{"compound": "C on O's site with added H near the interface of amorphous SiO2 on amorphous InGaZnO4", "system": "2.2 Å into the amorphous InGaZnO4 from interface 2", "method": "hybrid DFT (HSE06)", "remark": "one site in one model; a metastable level; the glass itself may hold the carrier; includes a wider rearrangement of the stack; this method missed its lab check", "transition level above valence band of amorphous InGaZnO4 (+2/+1) [eV]": 2.13}
{"compound": "near-interface C_O in an a-Al2O3/a-InGaZnO4 stack", "system": "depth in a-InGaZnO4 = 6.3 Å, relative to interface 2", "method": "DFT (r2SCAN)", "remark": "one site in one model; one charge is only metastable; the defect moves or rebonds away from this site; includes a wider rearrangement of the stack; an unsure charge correction; its depth differs with its charge; the same calculation in HSE06 missed its lab check", "transition level above valence band of amorphous InGaZnO4 (+6/+4) [eV]": 4.15}